First-principles data

the second intermediate in the aqueous cleavage of the In-O bond of In(OH)2(H2O)-OIn(OH)2(H2O) (a cluster model of In2O3) by two HF, 3 further explicit waters, etchant at 1 mol/L, its parts already together, a path on which the metal first binds the new group; at this point: with the bond whole and a new group other than water on the metal | B3LYP-D4/C-PCM | In-O distance (bond to the leaving group) 2.183 Å
third transition state in the aqueous cleavage of the In-O bond of In(OH)2(H2O)-OSi(OH)3 (a cluster model of a silicate of In) by H3PO4, 3 further explicit waters, etchant at 1 mol/L, a path on which the metal first binds the new group; at this point: In-O breaks | B3LYP-D4/C-PCM | In-O distance (bond to the leaving group) 2.552 Å | magnitude of the imaginary frequency 32 cm-1
gaseous In(OH)(Me-amd)2⁻, doublet, rearranged, anion of: bis(N,N'-dimethylacetamidinato)(hydroxo)indium | ωB97X-D3(BJ) | In-O distance 2.102 Å | shortest In-N distance 2.165 Å